Calculated properties

solid Cr(C7H5F3)(CO)3 (C7H5F3 has SMILES FC(F)(F)c1ccccc1), molecular crystal, space group P21/c, 4 formula units per primitive cell / PBE0-D4//rev-vdW-DF2 (remark: the same calculation in rev-vdW-DF2 missed its lab check on differences between like compounds; melting and decomposition are ignored; this method overstates metal-organics' vapor pressures, on average over tenfold; a free molecule wasn't fully relaxed; a very soft mode may overstate the entropy and pressure) / log₁₀(P_sat/Pa) at 25 °C 1.1 / log₁₀(P_sat/Pa) at 75 °C 3.3 / log₁₀(P_sat/Pa) at 125 °C 5.0 / sublimation temperature T_sub at a vapour pressure of 1 mmHg 320 K
the aqueous cleavage of the Si-N bond of Si(NHSiH3)(OH)2-NHSiH3 (a cluster model of silicon nitride) by HF with H3PO4, 3 further explicit waters, etchant at 1 mol/L, its parts already together, an alternative to the lowest path found, associative path / LC-ωPBE-D3(BJ)/SMD//B3LYP-D4 (remark: this method missed its lab check; ωB97M-V's Si-N barriers are far below those from measured etch rates) / ΔG‡(25 °C, largest rise from reactants or any earlier minimum) 42.2 kJ/mol
bixbyite indium oxide, Nᵢ, charge +2, spin 1/2, about C1 symmetry, nucleus: N with 2 O at 1.34 Å and 1 In at 2.29 Å, part of the defect and with the most spin / r²SCAN on HSE06 geometries / ¹⁴N nuclear quadrupole coupling constant 4.86 MHz / ∫(ρ↑ − ρ↓) dV over the atom's Voronoi cell 0.630 electrons
Si₂N₂O film on the Si(001) substrate, O atom (bonded to 2 Si at 1.65 to 1.66 Å with an angle of 131°; 0.7 Å from the defect's centre; 3.3 Å into the amorphous Si2N2O from the interface) at an N vacancy (charge 0; spin moment 1 μB; 2.7 Å into the amorphous Si2N2O from the interface) in a stack / HSE06 (remark: one small model of the interface; atoms move off their sites) / q_O (IAO, ground state) -0.90 e
the reaction Ni(iPr-amd)2* → Ni(CH3CH(CH3)NC(CH2)NCH(CH3)CH3)(iPr-amd)* + H* on Ni/Si-terminated NiSi(111) precovered with 0.6 iPr-amd per nm², 1.54 nm² cell, iPr-amd: N,N'-diisopropylacetamidinate / harmonic transition-state theory on optB88-vdW//rev-vdW-DF2 (remark: the same calculation in rev-vdW-DF2 missed its lab check on clean surfaces' barriers; may be too fast, as any rise to the separated fragments isn't counted) / log10(sr) at 300 °C, with sr the reactive sticking coefficient without blocking by the layer 0.0
Cu (copper) in Fm3̄m, ordered alloy formed by replacing 1 out of every 16 Cu atoms with Ti, charge-neutral Cu₁₅Ti supercell (Im-3m) / r2SCAN / average cell edge a reduced to the host unit cell 3.608 Å
SiH3SiHSiH3 adsorbed on Si-terminated Mo3Si(110) precovered with 3.7 PF3 per nm², 1.35 nm² cell / RPBE//rev-vdW-DF2 (remark: the same calculation in rev-vdW-DF2 missed its lab check on clean surfaces; the layer rearranges into a higher form than its reference, and a lower one may exist) / formation energy w.r.t. SiH₄(g) + H₂(g) 0.46 eV
0.8 O per nm² adsorbed on fully H-capped Ge(111) (one H on every topmost Ge), removal of one surface atom as Ge(g), periodic surface cell, 1.25 nm² in area / RPBE//r²SCAN+rVV10 (remark: not checked against measurements; an upper bound) / E_removal (easiest site found, any ligands from the surface) 5.02 eV
(0001)-oriented α-Al₂O₃ with a hydroxylated surface (15.3 bridging OH sites/nm²), band of the Al-O stretch of OH bonded to two Al and Ru (2 modes per cell) at the reacting site after the step Ru(dmbd)(CO)3 → Ru(dmbd)(CO)2* + CO (dmbd = 2,3-dimethylbutadiene), computational cell 1.4 nm² in area / rev-vdW-DF2 (remark: the product may have lower forms) / mean internuclear distance r of the bonds taking part in the stretch 1.890 Å
neutral hydrolysis of the Hf–N bond of HfF₃-NH₂ (a model cluster for the oxidized hafnium nitride surface) in water, 3 extra explicit H2O, pure water, hydrolysis reaction / ωB97M-V/C-PCM//B3LYP-D4 (remark: this method missed its lab check; the metal has fewer neighbors than in many solids, so may react far more easily than its film; the metal may hold too few waters; ωB97M-V's barriers on metals are below measured ones) / ΔG‡(25 °C, largest rise from reactants or any earlier minimum) 43.0 kJ/mol / log10 k (Eyring, per bond, k in s⁻¹, 25 °C, pure water) 5.3
amorphous InGaZnO_x (In/Ga/Zn molar ratio 3/1/1), O atom (bonded to 2 In and 2 Zn; to 1 In and 2 Zn without the defect; 2.81 Å from the defect) at an O vacancy holding one H (charge +1; as H on metal; the missing O was bonded to 2 In and 2 Zn; nearest metals Zn at 1.5 Å, In at 2.2 Å, In at 2.3 Å, Zn at 2.3 Å and Zn at 3.4 Å) / LAK on r²SCAN geometries (remark: such values missed their lab check; a learned potential made the glass) / ¹⁷O quadrupole coupling constant (C_Q) 3.42 MHz
pristine GaN (101̄0) facet, C atom (in C6O5W; bonded to W, and to N of the surface) of reacted W(CO)6 (split into C6O5W (on Ga and N) and O (on Ga)), adsorption density 1.01 nm⁻² / r²SCAN on r²SCAN+rVV10 geometries (remark: other products may be lower; less sure, as electrons probably drifted into a level that the hole pulls down) / Bader charge of C with the core hole (hole charge included) -0.27 e / number of electrons gained by the adsorbate on core-hole formation from Bader analysis, which overestimates the charge transfer 1.46